Calculated properties

When Pm-3m TbZn(110) on P-31m Ta2N(10-10) is calculated with r2SCAN+rVV10, the work of separation (WoS) is 3.24 J/m^2, the shortest film–substrate distance is 2.31 angstrom and the interfacial contact potential is -0.560 eV. When I4/mcm SrS2(100) on C2/c BiVO4(110) is calculated with r2SCAN+rVV10, the work of separation (WoS) is 0.981 J/m^2, the shortest film–substrate distance is 2.46 angstrom and the interface dipole barrier is 0.527 eV. We ran r2SCAN+rVV10 on the Mg(0001) (P6₃/mmc)/TaO₂(100) (P4₂/mnm) interface and found that its work of separation (WoS) is 1.12 J/m^2, its shortest film–substrate distance is 1.98 angstrom and its interfacial contact potential is -0.784 eV. When the ThRh₃(111) (Pm-3m)/Ca₂Ge(100) (Pnma) interface is calculated with r2SCAN+rVV10 (remark: this method failed a lab check: work of separation), the work of separation (WoS) is 2.15 J/m^2. When the HfO₂(001) (P4₂/nmc)/PrSF(001) (P4/nmm) interface is calculated with r2SCAN+rVV10, the work of separation (WoS) is 0.992 J/m^2, the shortest film–substrate distance is 2.25 angstrom and the interface dipole barrier is 0.00638 eV. When the CaNb₂O₄(100) (Pbcm)/SrZrO₃(010) (Pnma) interface is calculated with r2SCAN+rVV10, the work of separation (WoS) is 1.04 J/m^2, the shortest film–substrate distance is 2.11 angstrom and the interface dipole barrier is 1.07 eV. We ran r2SCAN+rVV10 on the BiFeO₃(11-20) (R3c)/ThO₂(110) (Fm-3m) interface and found that its work of separation (WoS) is 1.75 J/m^2, its shortest film–substrate distance is 2.18 angstrom and its interface dipole barrier is 1.46 eV. We ran r2SCAN+rVV10 on the RbCl(110) (Fm-3m)/LaGaO₃(100) (Pnma) interface and found that its work of separation (WoS) is 0.478 J/m^2, its shortest film–substrate distance is 2.63 angstrom and its interface dipole barrier is -1.54 eV. We ran r2SCAN+rVV10 on I41/amd BaCu2O2(001) on Fm-3m CaF2(110), fit 2 and found that its work of separation (WoS) is 0.944 J/m^2, its shortest film–substrate distance is 2.25 angstrom and its interface dipole barrier is 0.275 eV. We ran r2SCAN+rVV10 on Pm-3m LaAlO3(100) on Pnma Cs2S(100) and found that its work of separation (WoS) is 1.18 J/m^2, its shortest film–substrate distance is 2.84 angstrom and its interface dipole barrier is 0.991 eV. When the LaMg(100) (Pm-3m)/AuSn(10-10) (P6₃/mmc) interface is calculated with r2SCAN+rVV10, the work of separation (WoS) is 2.41 J/m^2, the shortest film–substrate distance is 2.99 angstrom and the interfacial contact potential is -1.83 eV. We ran r2SCAN+rVV10 on the ZrS(001) (P4/nmm)/LiCl(100) (Fm-3m) interface, fit 2 (remark: this method failed a lab check: work of separation) and found that its work of separation (WoS) is 0.273 J/m^2. We ran r2SCAN+rVV10 on the CdS(110) (F-43m)/BaTe(100) (Fm-3m) interface and found that its work of separation (WoS) is 0.425 J/m^2, its shortest film–substrate distance is 2.91 angstrom and its interface dipole barrier is 1.25 eV. When P21/c As2Se3(010) on R-3m KBiS2(10-14) is calculated with r2SCAN+rVV10, the work of separation (WoS) is 0.364 J/m^2, the shortest film–substrate distance is 3.18 angstrom and the interface dipole barrier is 0.566 eV. When Fm-3m PtIn2(111) on Fd-3m LaNi2(111) is calculated with r2SCAN+rVV10, the work of separation (WoS) is 2.13 J/m^2, the shortest film–substrate distance is 2.50 angstrom and the interfacial contact potential is 1.02 eV. We ran r2SCAN+rVV10 on an Y(0001)/anti-rutile-structured Ti₂N(111) stack and found that its interfacial cleavage energy is 2.35 J/m^2, its effective work of adhesion min(W_sep, 2γ_metal) is 2.35 J/m^2, its contact angle is 18.6 ° and its interfacial distance is 2.32 angstrom.